DFT results

Crystal  Symmetry  Case  Functional  me* [m₀]
NaCaPbNbO₆  F4̄3m, No. 216  keeping the NaSrPbNbO₆ lattice  rev-vdW-DF2  0.30